1. orthorhombic Ti₂BN (Cmcm), neutral N vacancy (VN), 32 atoms per supercell: LDA density of states within about 0.4 eV of the Fermi level 0.425 states/eV per atom
2. monoclinic hafnium tantalum antimonide (Hf₂Ta₃Sb₄) (Cm): HSE06 (remark: doubtful: it includes the strain energy of another functional's geometry) energy of mixing from Hf5Sb4 and Ta5Sb4 in the I4/m structure 49.79 meV/atom
3. (1 0 0)-oriented tetragonal ordered Mg₀.₄Hg₀.₂Zn₀.₄Se surface (I4̄m2), film thickness 8.3 Å: HSE06 surface energy 0.35 J/m2
4. GaAl6N7 (Imm2): WC (remark: doubtful: it includes the strain energy of another functional's geometry) formation energy -1.51 eV/atom
5. monoclinic Nb₃MoRu intermetallic (C2/c), W dopant on a Mo site (WMo), 1 of 6 replaced: HSEsol density of states within about 0.4 eV of the Fermi level 0.336 states/eV per atom
6. (112̄0)-oriented hexagonal SrHOCl surface (P6₃mc), film thickness 6.2 Å: HISS electron affinity 1.23 eV
7. rhombohedral lanthanum aluminate (R3̄c), Hg dopant on an Al site (HgAl), 1 of 14 replaced: r²SCAN+D4 net spin moment of the cell 1 μB, largest spin moment on one atom 0.252 μB
8. La2Rh4AlGe3 (P-4m2), neutral Al interstitial, 30-atom cell: OFR2 density of states within about 0.4 eV of the Fermi level 0.526 states/eV per atom
9. cubic francium palladium bromide (Fr₂PdBr₆) (Fm3̄m): PBEsol theoretical widest gap near the Fermi level 0.731 eV, theoretical gap between filled and empty levels 0.731 eV
10. monoclinic silver cadmium indium sulfide (AgCdInS₃) (Cm), (0 1 0) face, film thickness 8.1 Å: LDA ionization energy 6.01 eV
11. (0 1 0)-oriented monoclinic CoPTe surface (P2₁/c), film thickness 14.4 Å: PBEsol surface energy 1.23 J/m2
12. Sn6CuAg5 (R-3): r2SCAN volume 22.4 Å³/atom
13. monoclinic ordered W₀.₂₅Mo₀.₇₅S₀.₂₅Te₁.₇₅ (Cm), neutral Te vacancy (VTe) (site 1 of 7), 24 atoms per supercell: r²SCAN+rVV10 mean outward shift of the defect site's first shell of neighbours -0.089 Å, largest shift of a host atom 0.158 Å
14. monoclinic LaCO (C2/m): B3LYP (remark: doubtful: the cell isn't fully relaxed) theoretical widest gap near the Fermi level 5.044 eV, theoretical gap between filled and empty levels 5.044 eV
15. tetragonal PdRhLaSbAs (P4/nmm), neutral C in an interstitial position (Cᵢ), 30 atoms per supercell: r2SCAN largest shift of a host atom 0.322 Å
16. rhombohedral Ta₄Co₇Ag intermetallic (R3̄m), neutral Co vacancy (VCo) (next to 6 Co), 36 atoms per supercell: PBEsol density of states within about 0.4 eV of the Fermi level 1.296 states/eV per atom, spin polarisation near the Fermi level -6.32 %, largest spin moment on one atom 0.749 μB